Relaxed structures from a DFT study of H on N's site at the threading edge (a-type) dislocation in AlN (P63mc)

They can include metastable forms and reference structures, such as a clean host or a free molecule. Learned potentials proposed many of the starting structures, and made any amorphous part.

The host after the guest has left (340 Al and 340 N atoms), relaxed in r2SCAN:
680
Lattice="26.4386 0 -0.0002 1.6211 26.9622 -0.0001 0 0 9.9566" pbc="T T T"
Al 19.319 16.408 0.001
Al 16.417 16.67 0
Al 20.983 18.987 0.028
Al 18.082 19.327 0.023
Al 15.091 19.512 0.003
Al 24.353 22.006 0.046
Al 16.963 22.101 0.002
N 8.981 9.051 1.817
N 22.189 16.23 1.85
N 25.073 16.417 1.841
N 24.252 21.888 1.83
N 18.926 0.171 1.9
N 22.198 0.156 1.894
N 15.615 0.332 1.9
N 25.514 0.277 1.889
N 2.393 0.433 1.889
N 12.291 0.537 1.899
N 5.709 0.595 1.893
N 8.998 0.651 1.897
N 20.573 2.81 1.892
N 23.815 2.831 1.89
N 0.658 2.945 1.89
N 17.33 2.879 1.896
N 14.035 3.048 1.897
N 3.973 3.11 1.892
N 7.332 3.305 1.897
N 10.682 3.274 1.899
N 19.011 5.5 1.89
N 22.191 5.47 1.887
N 25.384 5.521 1.887
N 15.809 5.613 1.896
N 2.177 5.655 1.892
N 12.533 5.827 1.903
N 5.474 5.873 1.901
N 8.99 6.237 1.928
N 20.659 8.171 1.88
N 23.725 8.176 1.877
N 17.614 8.262 1.883
N 26.779 8.279 1.876
N 14.626 8.442 1.88
N 3.336 8.474 1.873
N 11.75 8.719 1.856
N 6.204 8.763 1.85
N 19.207 10.933 1.876
N 22.189 10.867 1.869
N 25.174 10.936 1.867
N 1.68 11.131 1.868
N 16.268 11.118 1.879
N 4.583 11.382 1.864
N 13.367 11.355 1.873
N 7.484 11.618 1.852
N 10.478 11.606 1.856
N 20.714 13.59 1.867
N 23.663 13.581 1.853
N 17.802 13.794 1.88
N 26.581 13.787 1.86
N 3.049 14.035 1.866
N 14.895 14.023 1.88
N 5.981 14.236 1.864
N 11.971 14.227 1.871
N 8.978 14.302 1.865
N 19.33 16.449 1.875
N 1.513 16.693 1.858
N 16.43 16.696 1.888
N 4.461 16.88 1.865
N 13.484 16.879 1.881
N 7.463 16.976 1.87
N 10.486 16.975 1.875
N 21.043 19.08 1.892
N 18.102 19.348 1.903
N 26.223 19.32 1.86
N 2.826 19.508 1.865
N 15.097 19.523 1.891
N 5.89 19.623 1.872
N 12.049 19.632 1.884
N 8.973 19.666 1.878
N 20.269 21.847 1.907
N 16.953 22.09 1.905
N 27.428 22.051 1.868
N 4.199 22.212 1.877
N 13.745 22.242 1.895
N 7.389 22.303 1.883
N 10.566 22.315 1.888
N 22.181 24.409 1.908
N 18.812 24.576 1.908
N 25.565 24.577 1.886
N 2.444 24.732 1.883
N 15.488 24.791 1.901
N 5.729 24.882 1.886
N 12.221 24.929 1.896
N 8.981 24.959 1.891
Al 23.683 15.348 2.445
Al 1.372 18.484 2.447
Al 25.854 21.093 2.448
Al 18.942 1.986 2.473
Al 22.196 1.965 2.47
Al 15.653 2.138 2.474
Al 25.479 2.069 2.47
Al 2.346 2.224 2.47
Al 12.325 2.345 2.475
Al 5.679 2.398 2.471
Al 9.001 2.466 2.473
Al 20.594 4.609 2.473
Al 23.797 4.629 2.472
Al 0.589 4.735 2.473
Al 17.387 4.68 2.475
Al 14.133 4.843 2.478
Al 3.864 4.897 2.475
Al 7.233 5.1 2.493
Al 10.792 5.065 2.5
Al 19.107 7.297 2.478
Al 22.193 7.265 2.475
Al 25.285 7.316 2.474
Al 1.913 7.444 2.476
Al 16.052 7.409 2.481
Al 4.903 7.636 2.479
Al 13.06 7.597 2.483
Al 7.713 7.939 2.49
Al 10.225 7.905 2.486
Al 20.681 9.96 2.476
Al 23.702 9.966 2.472
Al 17.683 10.057 2.479
Al 26.704 10.073 2.471
Al 14.737 10.243 2.478
Al 3.215 10.27 2.47
Al 6.112 10.534 2.469
Al 11.837 10.5 2.472
Al 8.976 10.75 2.469
Al 22.189 12.644 2.47
Al 19.208 12.716 2.477
Al 25.175 12.719 2.464
Al 1.666 12.926 2.464
Al 16.28 12.916 2.479
Al 13.37 13.146 2.476
Al 4.574 13.169 2.468
Al 7.493 13.368 2.472
Al 10.456 13.358 2.475
Al 20.711 15.359 2.471
Al 17.808 15.586 2.484
Al 26.581 15.579 2.454
Al 3.039 15.83 2.465
Al 14.9 15.818 2.482
Al 5.984 16.011 2.47
Al 11.959 16.002 2.478
Al 8.973 16.071 2.474
Al 22.407 17.976 2.49
Al 19.466 18.222 2.475
Al 24.845 18.211 2.46
Al 16.533 18.489 2.489
Al 4.389 18.664 2.462
Al 13.538 18.664 2.48
Al 7.441 18.756 2.469
Al 10.499 18.756 2.474
Al 18.484 21.112 2.48
Al 2.638 21.286 2.455
Al 15.292 21.304 2.478
Al 5.816 21.407 2.463
Al 12.13 21.417 2.474
Al 8.977 21.451 2.469
Al 23.933 23.615 2.457
Al 20.447 23.661 2.471
Al 27.267 23.837 2.453
Al 17.09 23.88 2.479
Al 4.12 23.997 2.461
Al 13.818 24.034 2.475
Al 7.369 24.092 2.467
Al 10.59 24.106 2.472
Al 22.186 26.25 2.47
Al 18.86 26.391 2.471
Al 25.506 26.363 2.469
Al 2.388 26.52 2.465
Al 15.533 26.592 2.474
Al 5.701 26.675 2.467
Al 12.242 26.731 2.472
Al 8.982 26.759 2.47
Al 21.616 20.703 2.655
N 22.869 20.677 4.196
N 7.685 7.841 4.34
N 10.258 7.819 4.341
N 6.116 10.504 4.349
N 8.975 10.719 4.326
N 25.187 12.698 4.349
N 7.501 13.347 4.348
N 20.673 15.316 4.345
N 23.685 15.316 4.322
N 26.594 15.553 4.342
N 19.319 18.159 4.341
N 1.428 18.47 4.336
N 18.939 2.007 4.385
N 22.196 1.986 4.381
N 25.479 2.096 4.378
N 15.648 2.165 4.386
N 2.348 2.254 4.38
N 5.684 2.426 4.386
N 12.319 2.372 4.39
N 9.001 2.49 4.388
N 20.595 4.621 4.377
N 23.797 4.643 4.375
N 17.39 4.694 4.381
N 0.585 4.753 4.376
N 3.86 4.918 4.381
N 14.136 4.862 4.385
N 7.244 5.128 4.39
N 10.771 5.1 4.391
N 19.111 7.294 4.37
N 22.193 7.265 4.368
N 25.28 7.315 4.365
N 1.898 7.436 4.363
N 16.064 7.398 4.37
N 4.871 7.609 4.358
N 13.09 7.571 4.363
N 20.677 9.949 4.363
N 17.675 10.038 4.367
N 23.703 9.955 4.359
N 26.71 10.057 4.358
N 3.221 10.249 4.358
N 14.729 10.219 4.367
N 11.831 10.471 4.355
N 22.186 12.627 4.354
N 19.187 12.69 4.362
N 1.682 12.903 4.354
N 16.257 12.886 4.368
N 4.589 13.145 4.354
N 13.353 13.122 4.365
N 10.447 13.337 4.351
N 17.77 15.545 4.371
N 3.053 15.807 4.355
N 14.878 15.795 4.372
N 5.993 15.995 4.355
N 11.947 15.986 4.364
N 8.972 16.059 4.358
N 22.176 17.906 4.404
N 24.994 18.185 4.403
N 16.487 18.473 4.38
N 4.409 18.656 4.357
N 13.522 18.654 4.374
N 7.446 18.753 4.363
N 10.496 18.752 4.369
N 18.448 21.118 4.409
N 25.884 21.099 4.363
N 2.639 21.298 4.368
N 15.285 21.311 4.391
N 5.817 21.417 4.37
N 12.13 21.424 4.381
N 8.978 21.46 4.374
N 20.422 23.685 4.404
N 23.909 23.687 4.374
N 17.086 23.904 4.398
N 27.266 23.871 4.369
N 4.122 24.023 4.373
N 7.371 24.112 4.377
N 10.592 24.123 4.381
N 13.817 24.053 4.388
N 22.175 26.276 4.39
N 18.85 26.425 4.388
N 25.504 26.393 4.381
N 2.391 26.553 4.377
N 15.527 26.621 4.389
N 5.705 26.704 4.38
N 8.984 26.782 4.382
N 12.24 26.754 4.386
N 21.328 20.661 4.526
Al 7.33 3.329 4.95
Al 12.542 5.834 4.939
Al 5.458 5.882 4.934
Al 8.981 6.295 4.858
Al 8.979 8.991 4.939
Al 22.184 16.168 4.939
Al 25.062 16.397 4.938
Al 1.517 16.677 4.947
Al 26.32 19.326 4.935
Al 27.418 22.079 4.949
Al 18.923 0.202 4.961
Al 22.202 0.181 4.956
Al 25.514 0.303 4.956
Al 15.606 0.368 4.963
Al 2.394 0.463 4.956
Al 5.709 0.619 4.957
Al 12.285 0.565 4.962
Al 8.995 0.672 4.958
Al 20.575 2.829 4.959
Al 17.329 2.903 4.96
Al 23.817 2.853 4.957
Al 0.657 2.97 4.956
Al 3.971 3.136 4.954
Al 14.033 3.075 4.958
Al 10.679 3.303 4.951
Al 19.016 5.51 4.959
Al 22.193 5.48 4.958
Al 25.381 5.534 4.955
Al 15.818 5.623 4.956
Al 2.165 5.667 4.951
Al 20.66 8.167 4.962
Al 23.725 8.174 4.959
Al 17.617 8.252 4.965
Al 26.776 8.273 4.958
Al 14.63 8.424 4.964
Al 3.329 8.459 4.959
Al 6.208 8.725 4.951
Al 11.745 8.685 4.954
Al 19.199 10.914 4.966
Al 22.19 10.855 4.962
Al 25.182 10.924 4.958
Al 1.69 11.113 4.957
Al 16.255 11.093 4.966
Al 13.352 11.329 4.963
Al 4.595 11.359 4.956
Al 7.493 11.589 4.957
Al 10.463 11.576 4.959
Al 20.702 13.561 4.964
Al 23.672 13.566 4.954
Al 17.78 13.757 4.969
Al 26.594 13.77 4.951
Al 3.063 14.013 4.954
Al 14.875 13.996 4.967
Al 5.992 14.217 4.958
Al 11.953 14.205 4.965
Al 8.975 14.285 4.96
Al 19.295 16.39 4.973
Al 16.406 16.668 4.974
Al 4.467 16.866 4.956
Al 13.467 16.86 4.971
Al 7.464 16.966 4.961
Al 10.478 16.964 4.965
Al 20.812 18.927 5.003
Al 23.483 19.034 5.023
Al 18.034 19.321 4.985
Al 2.847 19.503 4.95
Al 15.069 19.514 4.978
Al 5.896 19.623 4.959
Al 12.039 19.628 4.97
Al 8.97 19.666 4.964
Al 20.086 21.931 5.037
Al 24.176 21.885 4.956
Al 16.918 22.109 4.98
Al 4.196 22.228 4.955
Al 7.387 22.315 4.96
Al 10.562 22.326 4.965
Al 13.735 22.256 4.971
Al 22.183 24.446 4.96
Al 18.793 24.632 4.971
Al 25.554 24.589 4.956
Al 2.441 24.76 4.953
Al 15.478 24.821 4.969
Al 5.729 24.905 4.957
Al 12.216 24.95 4.964
Al 8.98 24.978 4.96
N 11.749 8.719 6.834
N 6.204 8.763 6.829
N 8.981 9.051 6.796
N 22.188 10.86 6.847
N 25.175 10.933 6.844
N 1.68 11.131 6.847
N 4.583 11.382 6.842
N 7.483 11.618 6.831
N 10.477 11.605 6.834
N 20.702 13.565 6.841
N 23.663 13.571 6.832
N 26.579 13.787 6.84
N 3.047 14.036 6.843
N 5.98 14.236 6.842
N 11.969 14.226 6.849
N 8.977 14.301 6.844
N 22.171 16.134 6.791
N 25.049 16.399 6.817
N 1.506 16.7 6.84
N 4.46 16.881 6.844
N 7.462 16.976 6.848
N 20.795 19 6.836
N 26.331 19.347 6.812
N 2.858 19.513 6.842
N 24.209 21.889 6.817
N 18.924 0.173 6.878
N 22.196 0.156 6.872
N 15.613 0.335 6.879
N 25.514 0.279 6.867
N 2.394 0.435 6.867
N 12.29 0.539 6.878
N 5.71 0.596 6.871
N 8.998 0.652 6.876
N 20.573 2.81 6.87
N 23.814 2.831 6.868
N 0.658 2.946 6.868
N 17.33 2.88 6.874
N 14.035 3.048 6.876
N 3.973 3.11 6.87
N 7.332 3.305 6.875
N 10.682 3.275 6.877
N 19.011 5.499 6.868
N 22.191 5.469 6.865
N 25.384 5.521 6.865
N 15.808 5.612 6.874
N 2.177 5.655 6.87
N 12.532 5.827 6.881
N 5.475 5.874 6.879
N 8.99 6.237 6.907
N 20.658 8.168 6.858
N 23.725 8.174 6.856
N 17.613 8.259 6.861
N 26.779 8.278 6.854
N 14.625 8.44 6.858
N 3.336 8.474 6.851
N 19.204 10.924 6.853
N 16.265 11.113 6.858
N 13.365 11.354 6.851
N 17.795 13.781 6.858
N 14.891 14.02 6.858
N 19.307 16.427 6.864
N 16.416 16.693 6.866
N 13.477 16.879 6.859
N 10.482 16.975 6.853
N 18.017 19.346 6.878
N 15.062 19.528 6.868
N 5.9 19.625 6.851
N 12.037 19.634 6.862
N 8.972 19.667 6.856
N 20.161 21.869 6.932
N 16.928 22.095 6.888
N 27.434 22.067 6.851
N 4.203 22.216 6.856
N 13.736 22.246 6.875
N 7.389 22.305 6.861
N 10.563 22.316 6.867
N 22.169 24.408 6.884
N 18.805 24.585 6.889
N 25.564 24.578 6.867
N 2.445 24.737 6.862
N 15.484 24.795 6.88
N 5.73 24.884 6.865
N 12.219 24.931 6.874
N 8.981 24.96 6.869
N 23.439 19.061 7
Al 22.195 1.965 7.448
Al 25.479 2.07 7.447
Al 2.347 2.225 7.448
Al 5.679 2.399 7.449
Al 26.705 10.071 7.45
Al 3.215 10.271 7.449
Al 6.111 10.534 7.447
Al 8.976 10.749 7.447
Al 22.187 12.635 7.447
Al 25.175 12.713 7.444
Al 1.665 12.927 7.445
Al 4.573 13.169 7.446
Al 23.673 15.325 7.446
Al 26.578 15.574 7.439
Al 3.037 15.829 7.441
Al 5.983 16.009 7.448
Al 22.094 17.836 7.363
Al 25.037 18.171 7.359
Al 1.424 18.497 7.443
Al 4.407 18.665 7.443
Al 7.444 18.756 7.448
Al 21.533 20.621 7.363
Al 25.848 21.11 7.367
Al 2.641 21.292 7.427
Al 5.817 21.408 7.441
Al 8.976 21.452 7.448
Al 23.931 23.611 7.409
Al 27.267 23.846 7.428
Al 4.121 24.001 7.439
Al 7.369 24.094 7.445
Al 22.183 26.248 7.445
Al 25.505 26.364 7.439
Al 2.389 26.523 7.442
Al 5.701 26.677 7.445
Al 8.982 26.76 7.448
Al 18.942 1.986 7.451
Al 15.652 2.139 7.453
Al 12.325 2.346 7.453
Al 9.001 2.467 7.451
Al 20.594 4.609 7.452
Al 23.797 4.628 7.45
Al 0.59 4.735 7.451
Al 17.387 4.68 7.454
Al 14.133 4.843 7.457
Al 3.865 4.897 7.453
Al 7.233 5.1 7.471
Al 10.792 5.065 7.479
Al 19.106 7.295 7.456
Al 22.193 7.264 7.453
Al 25.285 7.315 7.453
Al 1.913 7.444 7.455
Al 16.051 7.407 7.46
Al 4.903 7.636 7.457
Al 13.059 7.596 7.462
Al 7.713 7.939 7.469
Al 10.224 7.904 7.464
Al 20.68 9.956 7.454
Al 23.702 9.963 7.45
Al 17.68 10.052 7.458
Al 14.734 10.241 7.457
Al 11.835 10.499 7.45
Al 19.198 12.701 7.458
Al 16.273 12.909 7.458
Al 13.367 13.144 7.455
Al 7.492 13.367 7.451
Al 10.455 13.357 7.454
Al 20.682 15.314 7.461
Al 17.785 15.567 7.463
Al 14.889 15.814 7.46
Al 11.954 16.001 7.457
Al 8.971 16.071 7.452
Al 19.323 18.194 7.507
Al 16.479 18.488 7.47
Al 13.518 18.664 7.461
Al 10.494 18.756 7.454
Al 18.439 21.101 7.481
Al 15.278 21.306 7.461
Al 12.125 21.418 7.454
Al 20.44 23.669 7.47
Al 17.086 23.883 7.459
Al 13.816 24.036 7.455
Al 10.589 24.107 7.45
Al 18.858 26.394 7.455
Al 15.531 26.594 7.454
Al 12.242 26.732 7.451
Al 23.372 19.211 9.016
N 22.175 17.861 9.226
N 19.111 7.294 9.348
N 22.193 7.266 9.346
N 25.28 7.316 9.344
N 1.898 7.437 9.341
N 16.065 7.398 9.348
N 4.87 7.61 9.336
N 13.091 7.571 9.341
N 7.684 7.841 9.318
N 10.258 7.819 9.319
N 17.676 10.04 9.346
N 20.678 9.95 9.342
N 23.704 9.957 9.338
N 26.709 10.059 9.337
N 14.73 10.221 9.346
N 3.219 10.253 9.337
N 6.115 10.505 9.327
N 11.832 10.471 9.333
N 8.975 10.719 9.305
N 22.187 12.628 9.331
N 19.192 12.694 9.343
N 25.185 12.702 9.328
N 1.674 12.914 9.333
N 16.263 12.892 9.348
N 4.586 13.147 9.333
N 13.355 13.123 9.343
N 7.5 13.348 9.326
N 10.448 13.337 9.33
N 20.691 15.323 9.335
N 23.682 15.324 9.318
N 17.787 15.559 9.35
N 26.567 15.581 9.322
N 3.045 15.81 9.33
N 5.99 15.996 9.334
N 11.95 15.987 9.343
N 8.972 16.06 9.337
N 24.939 18.234 9.251
N 1.39 18.481 9.341
N 4.397 18.657 9.339
N 7.444 18.753 9.343
N 10.5 18.752 9.349
N 21.794 20.613 9.254
N 25.855 21.091 9.308
N 2.634 21.295 9.341
N 5.816 21.416 9.348
N 23.921 23.69 9.343
N 18.939 2.004 9.363
N 22.195 1.988 9.359
N 25.481 2.1 9.356
N 15.651 2.159 9.365
N 2.348 2.254 9.358
N 5.684 2.426 9.364
N 12.321 2.37 9.369
N 9.001 2.489 9.367
N 20.595 4.621 9.356
N 23.796 4.645 9.353
N 17.39 4.693 9.359
N 0.586 4.755 9.354
N 3.86 4.918 9.359
N 14.137 4.86 9.364
N 7.244 5.128 9.369
N 10.772 5.099 9.37
N 14.887 15.798 9.351
N 19.404 18.203 9.386
N 16.519 18.476 9.365
N 13.534 18.656 9.356
N 18.525 21.108 9.397
N 15.309 21.309 9.373
N 12.137 21.423 9.36
N 8.98 21.459 9.353
N 20.465 23.656 9.388
N 17.099 23.896 9.375
N 27.264 23.868 9.35
N 4.121 24.021 9.352
N 7.372 24.111 9.355
N 10.594 24.122 9.36
N 13.822 24.05 9.367
N 22.18 26.273 9.368
N 18.86 26.407 9.372
N 25.506 26.405 9.354
N 2.391 26.553 9.355
N 15.531 26.615 9.369
N 5.705 26.704 9.358
N 8.985 26.782 9.361
N 12.242 26.752 9.365
Al 8.981 6.295 9.837
Al 18.926 0.199 9.94
Al 22.202 0.186 9.935
Al 25.518 0.31 9.935
Al 15.612 0.359 9.942
Al 2.394 0.464 9.935
Al 5.71 0.619 9.935
Al 12.288 0.562 9.94
Al 8.996 0.671 9.937
Al 20.575 2.829 9.938
Al 17.33 2.901 9.939
Al 23.818 2.855 9.935
Al 0.658 2.972 9.934
Al 3.971 3.136 9.933
Al 14.034 3.072 9.937
Al 7.331 3.329 9.928
Al 10.68 3.302 9.93
Al 19.016 5.51 9.938
Al 22.193 5.481 9.936
Al 25.381 5.535 9.933
Al 15.818 5.622 9.934
Al 2.166 5.668 9.929
Al 12.543 5.834 9.917
Al 5.458 5.882 9.912
Al 20.66 8.168 9.941
Al 23.725 8.175 9.938
Al 17.617 8.254 9.943
Al 26.776 8.275 9.937
Al 14.631 8.425 9.943
Al 3.328 8.461 9.937
Al 6.208 8.726 9.93
Al 11.746 8.684 9.933
Al 8.979 8.992 9.917
Al 19.201 10.917 9.946
Al 22.19 10.857 9.941
Al 25.181 10.928 9.937
Al 1.687 11.119 9.935
Al 16.257 11.096 9.945
Al 13.353 11.33 9.942
Al 4.594 11.36 9.935
Al 7.492 11.589 9.935
Al 10.463 11.576 9.937
Al 20.708 13.567 9.948
Al 23.671 13.571 9.936
Al 17.787 13.766 9.949
Al 26.583 13.787 9.93
Al 3.06 14.016 9.933
Al 14.877 13.997 9.947
Al 5.991 14.217 9.937
Al 11.954 14.205 9.944
Al 8.975 14.285 9.939
Al 22.197 16.199 9.948
Al 25.03 16.456 9.924
Al 1.509 16.677 9.93
Al 4.462 16.865 9.936
Al 7.463 16.966 9.94
Al 10.479 16.964 9.944
Al 26.242 19.314 9.938
Al 2.829 19.503 9.936
Al 5.89 19.622 9.938
Al 12.046 19.628 9.95
Al 8.971 19.665 9.943
Al 20.301 21.835 9.936
Al 27.429 22.075 9.926
Al 4.195 22.226 9.933
Al 7.387 22.314 9.938
Al 10.566 22.324 9.943
Al 13.748 22.252 9.95
Al 22.191 24.447 9.942
Al 25.575 24.62 9.935
Al 2.444 24.761 9.933
Al 15.487 24.814 9.947
Al 5.729 24.904 9.935
Al 12.219 24.947 9.943
Al 8.981 24.977 9.938
Al 13.472 16.86 9.951
Al 18.815 24.6 9.95
